DFT results

monoclinic Li2IrO3 (lithium iridate) [#15] by r2SCAN => electron effective mass along b 5.9 mₑ, effective electron mass at 15° to the c direction 18 mₑ
Mn(SO4)2 [P-1] by r2SCAN+U+rVV10 => electron effective mass along [1−10] 2.2 mₑ, electron effective mass at 2° from [110] 5.8 mₑ